Simulation summary

Task: estimate the vdW-DF-cx result for a neutral Tl-on-S antisite in RbTlS in C2/m (36-atom cell, from the pure elements) (remark: doubtful: it includes the strain energy of another functional's geometry).
Answer: formation energy 3.61 eV

Q: What does PET-OMAD-S (machine-learned potential) give for Y3Sb2Se in P-3m1?
A: The shear modulus (Hill average) is 35.09 GPa, the Young's modulus (Hill average) is 89.54 GPa, the elastic constant C11 is 111.2 GPa, the elastic constant C12 is 35.03 GPa, the elastic constant C13 is 53.45 GPa and the elastic constant C33 is 92.55 GPa.

Task: estimate the PBEsol result for a substitutional Se impurity at the P site in ordered CdSiP0.5As1.5 in C2 (substitution level 1/4).
Answer: substitution energy 0.60 eV

Q: What does PBEsol give for a neutral Ni vacancy in LaScNi2Sn2 in C2/m (24-atom cell, from the pure elements)?
A: The formation energy is 1.17 eV.

Task: estimate the AM05 result for La6Ir2CoAu in R3.
Answer: density of states within about 0.4 eV of the Fermi level 0.803 states/eV per atom

Task: estimate the PBEsol result for a substitutional Si impurity at the As site in RbNaPtAs2 in Cmcm (substitution level 1/16).
Answer: substitution energy 0.39 eV

Q: What does optPBE-vdW give for the (001) surface of Zr3Zn2O in P4132 (7.2 Å film)?
A: The density of states within about 0.2 eV of the Fermi level is 0.821 states/eV per atom.

Q: What does AM05+SOC give for L1₂-ordered Pt3Ag?
A: The density of states within about 0.4 eV of the Fermi level is 0.944 states/eV per atom.